First-principles data

With r²SCAN ΔSCF on r²SCAN+rVV10 geometries, we obtain for a C atom (in C5H5F3O2; bonded to O and 2 C, and to C of the surface) of reacted trifluoroacetylacetone (enol) (turned into C6H8F3O2 (with CH3 from the slab, on Si)) on α-cristobalite SiO2 (101) with a trimethylsiloxy grafting density of 2.4 nm⁻² and a surface OH density of 2.4 nm⁻² (θ = 0.61 nm⁻²) (remark: its lab check passed, but had no case like this; one of several forms of this termination; other products may be lower) a C 1s binding energy (referenced to the vacuum level of the adsorbate-free surface, calibrated to one measured line) of 292.06 eV. With r²SCAN ΔSCF on r²SCAN+rVV10 geometries, we obtain for a C atom (bonded to 3 H and C; one of 4 alike) of intact adsorbed SiH3(NiPr2) on fluorinated m-HfO2(-111) at a coverage of 18.3 F atoms nm⁻² (θ = 0.76 nm⁻²) (remark: its lab check passed, but had no case like this; the surface is metastable, as it has a lower form; a bond of the surface opens) a C 1s binding energy (referenced to the vacuum level of the adsorbate-free surface, calibrated to one measured line) of 290.07 eV. With RPBE ΔSCF on r²SCAN+rVV10 geometries, we obtain for a C atom (in C6H5CoO; bonded to O and Co, and to Pd of the surface) of the adsorbed product of the step CoCp(CO)2 → Co(C5H5)(CO)* + CO* on pristine palladium (111) substrate (θ = 0.95 nm⁻²) (remark: its lab check passed, but had no case like this; may be in another magnetic state; the product may have lower forms) a C 1s binding energy (referenced to the Fermi level, calibrated to one measured line) of 285.54 eV. Calculations on a C atom (in C6H16NSi; bonded to H, N and 2 C; one of 2 alike) of the adsorbed product of the step SiH3* → SiH2* + H* (earlier: SiH3(NiPr2) dissociates at its bond to NiPr2) on clean α-Al2O3(0001) (θ = 0.73 nm⁻²) with HSE06 ΔSCF on r²SCAN+rVV10 geometries (remark: its lab check passed, but had no case like this; the product may have lower forms) yield a C 1s binding energy (referenced to the vacuum level of the adsorbate-free surface, calibrated to one measured line) of 290.27 eV.